{"formula": "Co substituting for Ir at the Σ5 (310)[001] symmetric tilt grain boundary in IrAl with the CsCl structure", "case": "one solute atom per 0.85 nm²", "xc": "GGA-PBEsol", "remark": "not checked against measurements", "solute segregation energy to the energetically preferred site from a substitutional site in bulk IrAl (negative if bound) [eV]": 0.20}
{"formula": "conversion of adsorbed CCCHO and adsorbed oxygen into adsorbed CCCO and adsorbed OH on Rh(211)", "xc": "optB88-vdW//rev-vdW-DF2", "remark": "not checked against measurements", "reaction energy with each species adsorbed separately [eV]": -0.51}
{"formula": "the gas-phase reaction ZnH(NHtBu) → Zn + tBuNH2", "xc": "ωB97M(2)//PBE0-D3(BJ)", "remark": "not checked against measurements", "ΔH‡_298K for a single step [kJ mol⁻¹]": 272.6}
{"formula": "cyclo[CH(CH₂CH₃)CH₂CH₂CH₂CH₂](ads) on CoSi₂(110), Co/Si-terminated", "xc": "rev-vdW-DF2", "remark": "this method missed its lab check on binding energies", "adsorption free energy in the harmonic approximation at 200 °C and 10 Pa [eV]": 0.59, "adsorption free energy in the harmonic approximation at 300 °C and 10 Pa [eV]": 0.85, "adsorption free energy in the harmonic approximation at 400 °C and 10 Pa [eV]": 1.12}
{"formula": "gas-phase reaction BiMe2 → BiMe + Me", "xc": "PBE0-D3(BJ)", "r(Bi-C), leaving ligand, reactant geometry [Å]": 2.254, "total Wiberg-Mayer bond order to the dissociating ligand": 0.97, "relaxed force constant of the cleaved bond, before cleavage [N/m]": 180, "total Bader charge of the departing ligand in the reactant complex [e]": -0.31, "electronic bond dissociation energy without fragment relaxation [kJ mol⁻¹]": 242}
{"formula": "Si₂Ge≡Si• defect at a HfO₂/SiO₂ dielectric on Si₀.₅Ge₀.₅(001) pseudomorphic to Si", "case": "0.6 Å into the Si0.5Ge0.5 from interface 4, the lower (001) face of Si0.5Ge0.5 against SiO2, total charge 0, reaction: Si• + H2 → Si-H + H", "xc": "HSE", "remark": "one path at one site in one model; the released atom ends up bonded, not free; more than one step, with one saddle converged; the products have a lower arrangement; this method missed its lab check", "activation energy for the reverse reaction, Ea,r [eV]": 0.79}
{"formula": "CH₃NH* → CH₂NH* + H* on Ni(111)", "xc": "optB88-vdW//rev-vdW-DF2", "remark": "the same calculation in rev-vdW-DF2 missed its lab check", "transition-state energy relative to the adsorbed reactant [eV]": 0.79}
{"formula": "cadmium-doped wurtzite ZnO (25% of cation sites)", "case": "stress-free, one quasi-random Zn36Cd12O48 cell", "xc": "r2SCAN+rVV10", "remark": "not checked against measurements", "static dielectric tensor component ε11 = ε22 at constant strain (3 ∥ c)": 9.69, "static dielectric constant along c at fixed strain": 10.57}
{"formula": "amorphous SiO2 with 4.1 OH per nm²", "case": "reaction O-H* + MoO2Cl2 → O-MoO2Cl* + HCl at a full inhibitor layer of pivalic acid (bound by tBuCOOH + OH* → C5H9O2* + H2O; 2.8 per nm²), 1.45 nm² cell", "xc": "optB88-vdW//r2SCAN+rVV10", "remark": "not checked against measurements; one patch of a glass that a learned potential made; the slab has a lower form", "ΔE‡ relative to the separated reactants [eV]": -0.03, "activation energy from the adsorbed state [eV]": 0.70, "final-state energy with products adsorbed, relative to reactants at infinite separation [eV]": -0.25, "overall reaction energy, separated reactants to separated products [eV]": -0.30}
{"formula": "CH₃C(CH)CH₂* → CH₃C(CH)CH* + H* on Al/Ni-terminated NiAl(110)", "xc": "optB88-vdW//rev-vdW-DF2", "remark": "the same calculation in rev-vdW-DF2 missed its lab check", "transition-state energy relative to the adsorbed reactant [eV]": 0.67}
{"formula": "bare MgO(100)", "case": "Hf atom (bonded to 4 Cl, and to O of the surface) of intact adsorbed HfCl4, coverage 0.71 per nm²", "xc": "HSE06 ΔSCF on r2SCAN+rVV10 geometries", "remark": "its lab check passed, but had no case like this; its calibration, in a metal, may not carry over; a bond of the surface opens; less sure, as electrons probably drifted into a level that the hole pulls down; less sure for a transition metal in a compound", "EB(Hf 4f7/2) (adsorbate-free surface E_vac = 0, calibrated to one experimental line) [eV]": 21.79}
{"formula": "gas-phase reaction SnF3 → SnF2 + F", "xc": "a collision-limit estimate on ωB97M(2)//PBE0-D3(BJ)", "remark": "not checked against measurements", "upper limit of log10 k∞ (k∞ in s⁻¹) at 200 °C": -11.1, "upper limit of log10 k∞ (k∞ in s⁻¹) at 300 °C": -6.3, "upper limit of log10 k∞ (k∞ in s⁻¹) at 400 °C": -2.9}
{"formula": "bcc W", "case": "substitutional P (P_W)", "xc": "r²SCAN", "remark": "the same calculation in PBEsol missed its lab check", "diagonal component of the isotropic elastic dipole tensor, P11 = P22 = P33 (positive for lattice expansion) [eV]": -7.6}
{"formula": "gas-phase reaction GeHBr₃⁻ → GeBr₃ + H⁻", "xc": "ωB97M-V//ωB97X-D3(BJ)", "remark": "not checked against measurements", "dissociation energy at 0 K [eV]": 4.10}
{"formula": "a-BN with sp² hybridization", "case": "one Ne atom, at one cell's bottleneck, in a ring of 7 B and 7 N atoms, centred 1.63 Å from the nearest atom of the undisturbed glass, closest contact Ne to N 2.33 Å", "xc": "r2SCAN+rVV10", "remark": "the glass is a bond-switching model; bonds of the glass change", "hop distance over the barrier [Å]": 5.1, "max net atomic shift over the hop (glass atoms only) [Å]": 0.2, "single-jump Ea from the less stable side (coarser settings) [eV]": 0.66, "hopping barrier for that one jump from its deeper minimum, using coarser settings [eV]": 1.70}
{"formula": "1,3-cyclohexadiene on Ir(111)", "case": "1.03 nm² cell, chd: 1,3-cyclohexadiene", "xc": "RPBE//rev-vdW-DF2", "remark": "not checked against measurements", "coverage-averaged adsorption energy at 1.0/nm², per adsorbate, negative when stable [eV]": -0.82, "coverage-averaged adsorption energy at 1.9/nm², per adsorbate, negative when stable [eV]": -0.56, "coverage-averaged adsorption energy at 2.9/nm², per adsorbate, negative when stable [eV]": -0.22}